## Co2Ni3Al2 (C2/m)
PBEsol+SOC results
density of states within about 0.2 eV of the Fermi level: 0.914 states/eV per atom
largest spin moment on one atom: 1.278 μB
largest orbital moment on one atom, in size: 0.068 μB

## MgCN2 (magnesium cyanamide) (R-3m), (11-20) facet, 9.8 Å thick layer
DFT-PBEsol results
ionization potential: 5.5 eV

## SrBi2O4 (C2/m)
r2SCAN+rVV10 results
computed widest gap near the Fermi level: 3.068 eV
computed gap between filled and empty levels: 3.068 eV

## Sr2MnO3Cl (100) (P4/nmm), 3.9 Å thick layer
DFT (r2SCAN) results
mean distance to the nearest neighbour: 2.204 Å
distance between the film's outermost nuclei: 3.172 Å
shortest distance between two atoms: 1.852 Å

## K2AgSb (Cmcm)
DFT (r2SCAN) results
computed widest gap near the Fermi level: 1.427 eV
computed gap between filled and empty levels: 1.427 eV

## Au2Zn2In (100) (I4/mmm), 9.2 Å thick layer
DFT (r2SCAN) results
surface energy: 0.8 J/m²

## TaFePt2 (100) (I4/mmm), 5.7 Å thick layer
DFT (r2SCAN) results
surface energy: 2.6 J/m²

## ZrScPd16 (C2/m)
HSE12s results
remark: doubtful: it includes the strain energy of another functional's geometry
energy of mixing from ScPd8 and ZrPd8 in the I4/mmm structure: -0.294 meV/atom

## Pb2SnS3 (001) (Pmmn), 11.8 Å thick layer
HSEsol results
ionization potential: 4.5 eV

## Zr2TiSi2 (100) (P4/mbm), 10.2 Å thick layer
GAM results
density of states within about 0.2 eV of the Fermi level: 1.091 states/eV per atom

## Ga2BP3 (P3m1), neutral B vacancy (site 1 of 2), 48-atom cell
DFT-PBEsol results
remark: doubtful: the moment doesn't fit the electron count, so bands are partly filled on this k-mesh
net spin moment of the cell: 0.560 μB
largest spin moment on one atom: 0.064 μB

## Al2BAs3 (I-4m2), Si substituting for B, 1 in 5
DFT (LDA) results
remark: doubtful
net spin moment of the cell: 0.196 μB
largest spin moment on one atom: 0.021 μB